Calculated properties

[ωB97M-V/SMD//B3LYP-D4] Si-Ge bond breaking by OH⁻(aq) in SiGe modeled as a Si(OH)3-Ge(GeH3)3 cluster, 1 M etchant, 3 more waters treated explicitly, associative channel (remark: this method missed its lab check; the change with temperature is unreliable; ωB97M-V's barriers for Ge and SiGe are far above those from measured etch rates): Gibbs energy barrier at 80 °C (largest rise from the reactants or any minimum reached first) = 52.7 kJ/mol, log10 of the Eyring rate per bond in s⁻¹ (80 °C, 1 mol/L of etchant) = 5.1